Simulation summary

According to WC+SOC, gold (Au) [I4/mmm, #139] has a calculated electronic band gap of 0.0 eV. In the lab, Au (Fm-3m) shows a band gap of 0 eV (a metal, no gap).